Simulation summary

| compound | symmetry | system | method | result |
|---|---|---|---|---|
| Br2Cl2KY | R3m | - | HSE06@PBE | calculated band gap 5.56 eV |
| IrMn7 | Fm-3m | -1% uniaxial strain along [001] | DFT-r2SCAN | electronic density of states near the Fermi level (within about 0.2 eV) 0.727 states/eV per atom; spin polarization around the Fermi energy -43.83 %; largest local magnetic moment (spin contribution) 3.804 Bohr magnetons |